Computed values

| Crystal | Symmetry | System | Functional | Result |
|---|---|---|---|---|
| CaMg2LaAg4 | R-3m | neutral Ag-on-Ca antisite, 32-atom cell | PBEsol | density of states within about 0.4 eV of the Fermi level 0.533 states/eV per atom |
| Au3InSbBi | P21/m | (100) surface, 14.8 Å film | HLE17 | calculated band gap 0.00 eV |
| Pt3Sb2 | Ibam | - | HSE06 | calculated band gap 0.00 eV |
| RbK2P | Fm-3m | (110) face, 11.2 Å film | PET-MAD-S 1.6 (machine-learned potential) | surface energy 0.28 J/m² |